Calculated properties

hybrid DFT (HSE06) predicts that FeAuSb4 in P21/c has a calculated Eg of 0.0 eV.

hybrid DFT (HSE06) predicts that monoclinic BaIrO3 in C2/c has a density of states within about 0.4 eV of the Fermi energy of 0.408 states/eV per atom.

hybrid DFT (HSE06) gives a titanium-on-germanium substitution (6-fold site) in cubic spinel Ge3N4 (1/24 substitution) a calculated largest Eg near the Fermi energy of 3.069 eV and a calculated HOMO-LUMO energy gap ΔEHL of 3.069 eV.

hybrid DFT (HSE06) predicts that S substituting for Te in GaSiTe4 in I-4 (1 in 20) has a density of states within about 0.4 eV of the Fermi energy of 0.410 states/eV per atom.

N12 gives the (11-20) surface of TaVMoC2 in R3m (4.5 Å film) a density of states within about 0.2 eV of the Fermi energy of 0.673 states/eV per atom.

DFT (r2SCAN) predicts that a niobium-on-lanthanum substitution in tetragonal La2BiO2 in I4/mmm (dopant: Nb, 10%) has a lattice parameter a of 4.056 Å, a cell length c of 13.66 Å, an average nearest-neighbor distance at the 4-coordinate dopant site of 1.982 Å and a change in average atomic volume of -5.182 %.

DFT (r2SCAN) predicts that a (010)-cut slab of RbAg2Cl3 (~8 Å thick, indexed on the ordered crystal's axes, outermost Ag replaced by Cu) has an ionization energy of 4.2 eV.

hybrid DFT (HSE06) predicts that a chromium-on-palladium substitution (site 2 of 3) in vysotskite (PdS) (1/16 substitution) has a calculated largest Eg near the Fermi energy of 0.965 eV, a calculated HOMO-LUMO energy gap ΔEHL of 0.965 eV, a net spin magnetisation per cell of 4 μ_B and a highest spin magnetic moment among all atomic sites of 3.559 μ_B. Experimentally, undoped PdS (P42/m) has a band gap of 1.6 eV.

hybrid DFT (HSE06) predicts that Pt2Cu in R-3m has a density of states within about 0.2 eV of the Fermi energy of 0.597 states/eV per atom and a Fermi-surface average of vF of 7.293 10⁵ m/s.

AM05 predicts that Sn substituting for In (site 2 of 2) in La9In3N2 in P-3m1 (1 in 6) has a density of states within about 0.4 eV of the Fermi energy of 0.899 states/eV per atom.

DFT (LDA) gives the (100) surface plane of tetragonal KTlSe2 in I4/mcm (t_film = 12.0 Å) (remark: doubtful: it includes the strain energy of another functional's geometry) a surface energy γ of 0.3 J/m².

MACE-MPA-0 (machine-learned potential) predicts that trigonal Mg7Pd2Ag in P3m1 has a single-crystal elastic constant C44 of 18.27 GPa, a Poisson's ratio (Hill) of 0.321, a vL (polycrystal) of 4.279 km s⁻¹, a transverse sound velocity vt of the polycrystalline aggregate of 2.198 km s⁻¹ and a ΘD (elastic) of 267.0 K.

r2SCAN+D3(BJ) predicts that a neutral tellurium-on-cadmium antisite defect (site 4 of 4) in monoclinic Cd4Zn4S7Te in Pm (32-atom supercell, elemental reference states) has an E_form of 3.4 eV.

HISS predicts that a (001)-cut slab of RbTiSe2 (~8 Å thick, indexed on the ordered crystal's axes, outermost Se replaced by S) has a highest spin magnetic moment among all atomic sites of 0.804 μ_B.

SOGGA gives rhombohedral MgLa2MnO6 in R-3 a highest spin magnetic moment among all atomic sites of 2.661 μ_B.

DFT (r2SCAN) predicts that a copper-on-palladium substitution (5-fold site) in tetragonal LaPd2Al4Si in P4/nmm (1/8 substitution) has a density of states within about 0.4 eV of the Fermi energy of 0.329 states/eV per atom.

hybrid DFT (HSE06) gives a carbon-on-nitrogen substitution (site 2 of 6) in monoclinic ScAl2N3 in Cm (dopant: C, 16.7%) (remark: doubtful) a calculated largest Eg near the Fermi energy of 1.952 eV, a net spin magnetisation per cell of 0.500 μ_B and a highest spin magnetic moment among all atomic sites of 0.200 μ_B.

r2SCAN+rVV10 predicts that the (010) surface plane of monoclinic MgMnF4 in C2/c (t_film = 10.8 Å) has a surface energy γ of 0.6 J/m².

DFT (r2SCAN) predicts that the (001) surface plane of orthorhombic Ba2PdO3 in Immm (t_film = 13.2 Å) has an average nearest-neighbor distance ⟨dNN⟩ of 2.259 Å, a slab thickness between the outermost nuclei of 10.73 Å and a shortest nearest-neighbor distance of 2.045 Å.

SevenNet-0 (machine-learned potential) predicts that trigonal AgAuPdSn in P3m1 has a compression modulus of 99 GPa.

vdW-DF3-opt1 gives triclinic Au5Ag4Zn4 in P-1 (remark: doubtful) a density of states within about 0.4 eV of the Fermi energy of 0.309 states/eV per atom.

DFT (r2SCAN) gives trigonal Fr4K2ICl5 in P-3m1 a compression modulus of 14 GPa.

hybrid DFT (HSE06) predicts that an iron-on-tin substitution (site 1 of 2) in rhombohedral SnS2 in R-3m (1/12 substitution) (remark: doubtful: it includes the strain energy of another functional's geometry) has a substitutional energy of 1.6 eV.

optPBE-vdW gives a silver-on-copper substitution (next to 8 Al, 1 Cu and 5 Ir) in tetragonal Ir2Ni3Cu3Al8 in P4mm (1/6 substitution) a density of states within about 0.4 eV of the Fermi energy of 0.342 states/eV per atom.